Calculated properties

formula, space group, case, theory, remark, result
"initially bare TiN(100), after adsorbing 22.4 F per nm²", -, 0.71 nm² cell, r2SCAN+rVV10, "a rebuilt layer, which a real surface needn't reach; the slab may be too thin", "mean QTAIM charge of added fluorine bonded to 2 neighbouring Ti, with at least one such neighbour more than 0.6 Å above it -0.75 e; avg. F-Ti bond length (added F bonded to 2 Ti, ≥1 of them over 0.6 Å above it) 1.975 Å"
additional Rh atom dissolved in a-SiC:H (42% H), -, "total charge -1, EF halfway between the band edges, sample mean over cells with the metal at each cell's lowest-energy site", HSE06 on r2SCAN geometries, not checked against measurements; the glass is a bond-switching model, formation energy with μ_Rh set to the energy of an isolated Rh atom -4.02 eV
B-doped anatase TiO₂ with 2 B substituting for Ti and 1 oxygen vacancy per 12 formula units, -, "most favorable arrangement found, P1 symmetry, no external stress, a ≤ b in the ideal anatase frame", PBEsol, "not checked against measurements; an anion lies between two sites, so this means little; includes local shifts around the defects", average polar shift of Ti in the a direction 0.009 Å; mean polar off-centring of titanium along the b axis 0.010 Å; average Ti polar off-centering along c 0.043 Å
β-Si₃N₄ (0001) with surface densities of 6.0 nm⁻² for NH₂ and 6.0 nm⁻² for NH, -, "C atom (in C9H21O3Ti; bonded to 3 H and C; one of 6 alike) of the adsorbed product of the step N-H* + Ti(OiPr)4 → N-Ti(OiPr)3* + iPrOH, surface concentration Γ = 0.67 nm⁻²", HSE06 ΔSCF on r2SCAN+rVV10 geometries, "its lab check passed, but had no case like this; the product may have lower forms", C 1s XPS peak position on a binding-energy scale zeroed at the adsorbate-free surface's vacuum level and calibrated with one measured line 289.22 eV
"loss of one H atom from adsorbed CH₃N(CH₂)CH₂O to the Cu(111) surface, leaving CH₃N(CH₂)CHO* and H*", -, -, RPBE//rev-vdW-DF2, -, "intrinsic activation energy of the surface step, from the adsorbed reactant 0.52 eV"
RuH2(PF3)4 adsorbed on Al-terminated RuAl(100), -, -, rev-vdW-DF2, "some starts fell apart, so it may be short-lived", ΔZPVE on adsorption -0.05 eV; Bader net charge Q_ads -0.33 e; work function shift on adsorption at 1 adsorbate per 1.61 nm² -0.01 eV; wavenumber of the stiffest harmonic adsorbate mode 1905 cm-1
"HfO₂ (amorphous, 6.7 surface OH per nm²)", -, "surface Hf atom (bonded to 6 O, and to F of the adsorbate; 3.1 Å below the adsorbate-free surface's top heavy atom) beside reacted ClF3 (split into ClF (with no bond to the surface) and 2 × F (on Hf)), surface concentration Γ = 0.84 nm⁻²", r2SCAN ΔSCF on r2SCAN+rVV10 geometries, "its lab check passed, but had no case like this; one small patch, and a learned potential made the glass; other products may be lower; less sure for a transition metal in a compound", hafnium 4f7/2 core-electron binding energy shift (ΔCEBE) from the same level in the substrate 0.28 eV; ΔBE_initial(Hf 4f7/2) vs. substrate peak 0.13 eV; ΔBE_final(Hf 4f7/2) vs. substrate peak 0.15 eV
breakdown of RuH(PF₃)₃ already adsorbed on ruthenium (0001) into RuH(PF₃)₂* and PF₃*, -, -, r2SCAN+rVV10//rev-vdW-DF2, this method puts whole depositions too far uphill; a bond is so stretched that an adsorbate may be little more than its pieces; a ligand is bound by another atom than usual, ΔrE for separately adsorbed species -0.31 eV
Al(CH₃)₃ on the Al/Ni-terminated (110) surface of NiAl at an initial CH₂CHCH₂ coverage of 3.2 nm⁻², -, 0.94 nm² surface supercell, rev-vdW-DF2, -, nearest surface Ni distance from adsorbate Al 2.89 Å; maximum Al–C bond distance in the adsorbate 2.02 Å
"NMe3 adsorbed on Si0.5Ge0.5(100)-(2×1), with one H on each dimer atom", -, "adsorbed without dissociation, 0.82/nm²", rev-vdW-DF2//r2SCAN+rVV10, not checked against measurements; one random arrangement of the alloy, ΔE_ads (negative means binding) -0.29 eV
gaseous Mo(C4H6)(CO)3⁺, -, "doublet, cation of: (butadiene)tricarbonylmolybdenum", ωB97X-D3(BJ), -, Hirshfeld charge q(Mo) 0.46 e; Hirshfeld charge on the butadiene ligand 0.29 e; min. signed Hirshfeld charge on one CO ligand 0.07 e; maximum Hirshfeld partial charge among the CO ligands 0.09 e; Mo Hirshfeld spin population 0.70; Hirshfeld spin population on the butadiene ligand 0.05
"substrate-free SnO₂ film (tetragonal rutile, P42/mnm) with (100) orientation and 5 layers of cations", -, clean surface, r2SCAN+rVV10, this method missed its lab check, "relative change in interlayer spacing from the bulk value for cation layers 1 and 2 (layer 1 at the surface, mean of the two faces) 1.1 %; relative change in interlayer spacing from the bulk value for cation layers 2 and 3 (layer 1 at the surface, mean of the two faces) 0.1 %"
rhombohedral AlF₃, -, Cl interstitial defect, DD-RSH-CAM, a lower state may be missing; a further charge may be stable; the guest may have taken a host atom's site; this method missed its lab check, lowest stable charge state -1 e
amorphous phase of InGaZnO₄ (270 K/ps quench), -, "O atom (bonded to 1 In, 1 Ga and 2 Zn at 1.83 to 2.18 Å), quenched sample no. 2, free of defects", r2SCAN with semicore states, such values missed their lab check; a learned potential made the glass, ¹⁷O quadrupole coupling C_Q (eQV_zz/h) 2.88 MHz
B at the Σ3 (112)[1-10] symmetric tilt grain boundary in fcc Rh, -, "interstitial, 1.41 solute atoms per nm²", LAK + Landauer transport, the same calculation in r2SCAN missed its lab check on pure metals' clean boundaries; may not be converged, "additional specific resistance due to the solute -0.001 fΩ m²; RA product 0.346 fΩ m²; ⟨R⟩, average electron reflection probability 44.7 %; conductance per area from the Landauer formula 1.291 ×10¹⁵ S/m²"
4H-SiC, -, "C vacancy defect paired with Al replacing Si, 4H polytype, charge -2, spin 1/2, on the hexagonal site of Si and the quasi-cubic site of C, about Cs symmetry, nucleus: Si with 4 C at 1.87 to 1.90 Å, 3.13 Å from the atom with the most spin, mean of 2 alike", r2SCAN on HSE06 geometries, -, Voronoi atomic spin population ρ 0.015 electrons
amorphous InGaZnO_x (In/Ga/Zn molar ratio 1/4/1), -, "O atom (bonded to 3 Ga; 2.90 Å from the defect) at an O vacancy holding one H (charge +1; as H on metal; the missing O was bonded to 3 Ga; nearest metals Ga at 1.8 Å, Ga at 2.0 Å, Ga at 2.1 Å, Ga at 2.8 Å and Ga at 3.4 Å)", LAK on r2SCAN geometries, such values missed their lab check; a learned potential made the glass, ¹⁷O quadrupole coupling C_Q (eQV_zz/h) 5.70 MHz
"Mg–Kr pair (neutral atoms, isolated)", -, in the lowest electronic state located, scalar-relativistic r2SCAN, -, highest occupied orbital eigenvalue εH at 3 Å -4.41 eV; highest occupied orbital eigenvalue εH at 3.25 Å -4.56 eV; highest occupied orbital eigenvalue εH at 3.5 Å -4.66 eV; highest occupied orbital eigenvalue εH at 3.75 Å -4.72 eV
"hydroxylated (1̄11) surface of monoclinic ZrO₂, with 4.5 bridging OH groups per nm²", -, "reaction O-[C3H9Si]* + HfCl4 → O-HfCl3* + [C3H9Si]Cl at a full inhibitor layer of (dimethylamino)trimethylsilane (bound by SiMe3(NMe2) + H* → SiC3H9* + C2H7N; 3.0 per nm²), 1.33 nm² slab cell, gas phase at 10 Pa", transition-state theory on r2SCAN+rVV10, "not checked against measurements; from a constrained structure, not a true saddle; the top may be a constrained point on the way into the layer; with estimated vibrations", "Arrhenius activation energy at 250 °C, relative to the adsorbed state 0.86 eV; log10 A (s⁻¹), reaction from the adsorbed state, 250 °C 12.7; lg(k/s⁻¹) for the reaction starting from the adsorbed state, 250 °C 4.4; log10(k_rev/s⁻¹) at 250 °C 2.3; base-10 logarithm of the reactive sticking coefficient, 250 °C -9.8"
"freestanding (001)-oriented Hf₀.₅Zr₀.₅O₂ thin film 4 cation layers thick, cut from the ferroelectric orthorhombic Pca2_1 phase", -, "clean slab, c as the polar axis, Hf layers alternating with Zr layers, sides named by the initial, as-cut polarization", r2SCAN+rVV10, "not checked against measurements; the film left that phase as it relaxed, and what it became depends on the search", "surface excess energy per unit area relative to the parent crystal, averaged over both sides 1.793 J/m2; excess energy over the monoclinic bulk crystal (space group P21/c) 779.0 meV per cation; E_vac at the face with positive polarisation charge referenced to E_vac at the face with negative polarisation charge 0.00 eV"
Nb₂Se₃ (niobium selenide), P2₁/m, "r2SCAN-relaxed structure, b < a < c", PBEsol + Boltzmann transport with a constant mean free path, not checked against measurements, "orbital magnetoresistance with the field perpendicular to the current (three-axis average, field × mean free path = 100 T nm) 4.0 %; orbital magnetoresistance with the field perpendicular to the current (three-axis average, field × mean free path = 1000 T nm) 99 %; ordinary (orbital) longitudinal magnetoresistance averaged over three axes at a field–mean-free-path product of 100 T nm 2.1 %; ordinary (orbital) longitudinal magnetoresistance averaged over three axes at a field–mean-free-path product of 1000 T nm 37 %"
gaseous CH2CHCCH, -, 10 Pa mixed with 100 Pa of N₂, unimolecular rate theory on ωB97M-V//PBE0-D3(BJ), this method missed its lab check on main-group rates; faster routes may be missing, "upper bound on the total one-step unimolecular decomposition rate constant, as log10(k/s⁻¹), at 100 °C -41.4; upper bound on the total one-step unimolecular decomposition rate constant, as log10(k/s⁻¹), at 200 °C -29.0; upper bound on the total one-step unimolecular decomposition rate constant, as log10(k/s⁻¹), at 300 °C -21.0; upper bound on the total one-step unimolecular decomposition rate constant, as log10(k/s⁻¹), at 400 °C -15.3"
isolated tin adatom on an unsupported 2H-WSe₂ monolayer, -, -, dielectric-dependent range-separated hybrid r2SCAN, -, preferred charge state when the Fermi level lies at the middle of the band gap 0.00 e; upper end of the range of stable charges 1 e; most negative stable charge state 0.00 e
reaction H₂O₂ + Zn(OH)(OIn(OH)₂(H₂O))(H₂O)₂ → Zn(OH)(OOH)(H₂O)₂ + In(OH)₃(H₂O) in water, -, "non-ionized species at 1 mol·L⁻¹ in pure water, solvent not modeled explicitly", LC-ωPBE-D3(BJ)/SMD//B3LYP-D4, checked against only a few measurements, reaction free energy at 25 °C 67.2 kJ/mol
bcc Mo(110) / 6 atomic planes of Ta-terminated anti-CdI2-type Ta2N(0001) / bcc Mo(110) junction, -, "layers bottom-up, 9:8:9 surface cells, max. strain 2.5%, close-packed directions parallel", r2SCAN, an idealized interface, "d between Ta₂N and overlying molybdenum 2.34 Å; shortest interfacial N-Mo distance, Ta₂N to top Mo 3.72 Å; shortest interfacial Ta-Mo distance, Ta₂N to top Mo 2.73 Å"
Ni-terminated δ-Ni₂Si(100) with P substituted for one Ni atom 4.4 Å below the surface, -, lattice constants ordered b < a < c, rev-vdW-DF2, -, height of the phosphorus atom over the uppermost atoms of the pristine surface -4.19 Å; deviation of the phosphorus atom from the regular lattice position 0.41 Å; distance between P and the closest Ni atom 2.25 Å; distance between P and the closest Si atom 2.58 Å; net charge on phosphorus (Bader partitioning) -0.40 e; max. host atom displacement 0.25 Å
gaseous SiF2(OEt), -, name: ethoxodifluorosilicon, ωB97X-D3(BJ), -, Hirshfeld charge q(Si) 0.49 e; net charge on each F atom from Hirshfeld population analysis -0.19 e; q_Hirshfeld(OEt) -0.10 e; Si Hirshfeld spin population 0.75; Hirshfeld spin population on each F atom 0.07; ethoxy group spin population (Hirshfeld) 0.11
gas-phase dissociative electron attachment e⁻ + BEt2Cl → BEt2 + Cl⁻, -, -, ωB97M-V//ωB97X-D3(BJ), not checked against measurements, thermochemical reaction threshold ΔE(0 K) 1.86 eV
NbSi2, P6222, 0.2 at.% excess Si, r2SCAN + transition-state theory with r2SCAN vibrations, this method missed its lab check on diffusion in compounds; a lower path may exist, "activation energy for net-transport (non-tracer) diffusion of Nb in the basal plane at 300 °C 4.36 eV; log10 D of Nb (D in cm²/s, net transport, not tracer) at 100 °C, perpendicular to the c axis -62.4; log10 D of Nb (D in cm²/s, net transport, not tracer) at 300 °C, perpendicular to the c axis -41.7; log10 D of Nb (D in cm²/s, net transport, not tracer) at 400 °C, perpendicular to the c axis -36.1; basal-plane Arrhenius prefactor of the net-transport diffusivity of Nb, not tracer 0.0004 cm²/s; activation volume for net-transport (non-tracer) diffusion of Nb in the basal plane 0.86 atomic volumes"
SiO adsorbed on Al/Ir-terminated IrAl(110), -, -, RPBE//rev-vdW-DF2, the same calculation in rev-vdW-DF2 missed its lab check on binding energies; a pose that displaces a surface atom is lower, adsorption free energy in the harmonic approximation at 200 °C and 10 Pa -1.28 eV; adsorption free energy in the harmonic approximation at 300 °C and 10 Pa -1.04 eV; adsorption free energy in the harmonic approximation at 400 °C and 10 Pa -0.81 eV
zinc blende Ga₀.₇₅Sc₀.₂₅N doped with 2.08% B on the cation sites, -, "stress-free, Ga₃₅Sc₁₂BN₄₈ SQS supercell, one configuration", PBEsol, not checked against measurements, total energy difference with respect to the wurtzite phase 43.7 meV per formula unit
CH₂NH₂ on the Si-terminated (110) surface of Mo₃Si, -, -, rev-vdW-DF2, this method missed its lab check, "formation energy taking CH₄(g), NH₃(g) and H₂(g) as reference states 0.24 eV"